Calculated properties

* Ag$_{2}$PbBeS$_{4}$(211) slab (I$\bar{4}$): r²SCAN+rVV10 (remark: may be polar) surface energy γ 0.59 J/m2
* Li$_{7}$Ag$_{32}$InF$_{40}$(110) slab (P$\bar{4}$): DFT (r2SCAN) (remark: perhaps lowered by a distortion) surface energy γ 0.50 J/m2
* CoNi(001) slab (Pmma): DFT (r2SCAN) surface energy γ 2.39 J/m2
* Cs$_{2}$Ga$_{2}$TeSe$_{3}$(100) slab (P1): DFT (r2SCAN) surface energy γ 0.13 J/m2
* Zr5Ge2 (C2/c), (10-1) surface: DFT (r2SCAN) (remark: perhaps lowered by a distortion) surface energy γ 1.89 J/m2
* Ta$_{5}$CN$_{4}$(071) slab (Amm2): DFT (r2SCAN) surface energy γ 3.12 J/m2
* Tb$_{6}$InSi$_{2}$(110) slab (Immm): DFT (r2SCAN) surface energy γ 1.16 J/m2
* copper zirconate (CuZrO$_{3}$) (P2$_{1}$/c), (11$\bar{1}$)-oriented surface: r²SCAN+U+rVV10 surface energy γ 1.21 J/m2
* Ca$_{6}$Sn$_{13}$Te$_{20}$(001) slab (P4/mmm): r²SCAN+rVV10 surface energy γ 0.31 J/m2
* SnSb3S3Br5 (P1), (100) surface: r²SCAN+rVV10 surface energy γ 0.21 J/m2
* Lu3Pd (Pnma), (031) surface: r²SCAN+rVV10 surface energy γ 1.39 J/m2
* TiW4 (I4/mmm), (105) surface: DFT (r2SCAN) surface energy γ 3.21 J/m2
* MoGaAl(010) slab (Cmcm): DFT (r2SCAN) surface energy γ 1.35 J/m2
* PtTe$_{4}$(11$\bar{1}$) slab (C2/m): r²SCAN+rVV10 surface energy γ 0.38 J/m2
* CuMg6Ni11O18 (P-1), (001) surface: r²SCAN+U surface energy γ 2.37 J/m2
* TaRu$_{4}$Al$_{3}$(310) slab (Im$\bar{3}$m): DFT (r2SCAN) surface energy γ 2.93 J/m2
* MoBe2 (I4/mmm), (101) surface: DFT (r2SCAN) surface energy γ 2.39 J/m2
* FeCo$_{2}$Al$_{4}$(110) slab (I4/mmm): DFT (r2SCAN) surface energy γ 2.06 J/m2
* CsBiO$_{2}$(4$\bar{1}$$\bar{3}$2) slab (R$\bar{3}$): r²SCAN+rVV10 surface energy γ 0.34 J/m2
* LuScO2 (R-3m), (01-12) surface: DFT (r2SCAN) surface energy γ 0.97 J/m2
* Y$_{4}$Pt$_{9}$Al$_{27}$(001) slab (C2/m): DFT (r2SCAN) surface energy γ 1.03 J/m2
* ordered Mg$_{0.5}$Zn$_{0.5}$As$_{2}$(311) slab (F222): DFT (r2SCAN) (remark: may be polar) surface energy γ 0.60 J/m2
* Cd$_{2}$TeO$_{5}$(100) slab (Cmcm): DFT (r2SCAN) surface energy γ 0.76 J/m2
* ScHf$_{5}$N$_{3}$(221) slab (C2/m): DFT (r2SCAN) surface energy γ 2.12 J/m2
* IrCu$_{2}$Zn$_{5}$(110) slab (P4/mmm): DFT (r2SCAN) surface energy γ 1.42 J/m2
* KSn$_{2}$I$_{4}$Br(110) slab (Cmcm): DFT (r2SCAN) surface energy γ 0.05 J/m2
* LaAgTi$_{2}$O$_{6}$(10$\bar{1}$4) slab (R32): DFT (r2SCAN) surface energy γ 0.98 J/m2
* LaAcCoAlO$_{6}$(11$\bar{1}$) slab (P2$_{1}$/m), NM calculation: DFT (r2SCAN) surface energy γ 1.68 J/m2
* ordered In$_{0.875}$Al$_{0.125}$P(110) slab (F$\bar{4}$3m): r²SCAN+rVV10 surface energy γ 0.87 J/m2
* Al$_{3}$CrO$_{6}$(11$\bar{2}$0) slab (R3): DFT (r2SCAN) (remark: may be polar) surface energy γ 2.21 J/m2
* Hf$_{3}$Zn$_{3}$N(110) slab (Fd$\bar{3}$m): r²SCAN+rVV10 surface energy γ 2.34 J/m2
* Ag$_{15}$Cd$_{8}$ZnGe$_{7}$BSe$_{32}$(011) slab (P1): DFT (r2SCAN) (remark: may be polar) surface energy γ 0.32 J/m2